Computed values

According to PBE+U, Ca2CoAlO5 (Ima2) has a V/N of 12.1 Å³ per atom. At the MACE-MPA-0 (machine-learned potential) level, tetragonal ordered PbS0.5Se0.5 (P4/mmm) (remark: without LO-TO splitting) shows a top zone-centre optical mode of 91 cm-1.